mBEEF predicts that Mg7CuSi4 [Pm, no. 6] (two widely spaced dopants) (remark: doubtful: it includes the strain energy of another functional's geometry) has an E(pair) − E(isolated defects) of -0.050 eV. r2SCAN+SOC predicts that a Hf3SiN(110) slab [Cmcm, no. 63] (thickness t = 6.4 Å) has a computed energy band gap of 0.00 eV. r2SCAN+SOC gives a TiMn2Pt3(010) slab [Cmmm, no. 65] (thickness t = 5.9 Å) (remark: not the ground state; doubtful) an E_vac − EF of 4.62 eV. r2SCAN+SOC predicts that MgAl2GeN4 [I-42m] (remark: doubtful) has a harmonic average of the effective mass of holes over crystal directions of 0.743 mₑ. GGA-PBEsol gives a MnBiO4(010) slab [Cmmm, no. 65] (thickness t = 10.1 Å) a density of electronic states g(E) within roughly 0.2 eV on either side of the Fermi level of 0.201 states/eV per atom, a spin polarization near EF of 90.13 % and a largest local spin magnetic moment μ_spin of 2.667 μB. r2SCAN+D3(BJ) gives a V3Mo3Si2(10-10) slab [R32, no. 155] (thickness t = 7.8 Å) an E_vac − EF of 4.13 eV. r²SCAN predicts that ScZn2Ge [P4/mmm] has a density of electronic states g(E) within roughly 0.4 eV on either side of the Fermi level of 0.282 states/eV per atom. HSE gives a neutral Pd vacancy (site 2 of 5) in HfPd14Ag [P4/mmm] (32-atom cell) a density of electronic states g(E) within roughly 0.4 eV on either side of the Fermi level of 0.747 states/eV per atom. r2SCAN+D3(BJ)-ATM gives an ordered TaW4.5Mo0.5(10-10) slab [P-3m1, no. 164] (thickness t = 3.9 Å) an E_vac − EF of 4.25 eV. HSE gives a Ru atom occupying a Mo lattice site (Ru_Mo) in CuMoO4-III (sublattice concentration 1/4) (remark: not the ground state; doubtful) a computed width of the largest electronic gap close to EF of 1.583 eV, a computed energy of the lowest unoccupied state relative to the highest occupied state of 1.583 eV, a total spin moment ms of the cell of 2 μB and a largest local spin magnetic moment μ_spin of 1.230 μB. HSE gives Fe3CoPt4Ni6 [Pm, no. 6] a magnetization M of 1.29 μB/atom. HSE predicts that a Cu atom occupying an Ag lattice site (Cu_Ag) in HfCo4Ag [F-43m, no. 216] (sublattice concentration 1/4) has a density of electronic states g(E) within roughly 0.4 eV on either side of the Fermi level of 0.397 states/eV per atom, a spin polarization near EF of -14.96 %, a total spin moment ms of the cell of 25.89 μB and a largest local spin magnetic moment μ_spin of 1.963 μB. vdW-DF3-opt1 gives a SrCF(010) slab [C2/m, no. 12] (thickness t = 10.2 Å) a computed lowest direct bandgap of 3.253 eV. r2SCAN+SOC predicts that Zn substituting for Ga (9-fold site) in YPd6Ga4 [P-6m2] (1 in 12) has a density of electronic states g(E) within roughly 0.4 eV on either side of the Fermi level of 0.385 states/eV per atom. r²SCAN gives a Pt4Cu5(001) slab [I4/mmm, no. 139] (thickness t = 3.8 Å) an E_surf of 1.99 J/m2. r²SCAN predicts that a neutral O vacancy defect (v_O) in Sr2RuRhO6 [R-3, no. 148] (pure-element reservoirs, 30-atom supercell) has an E_form of 3.30 eV.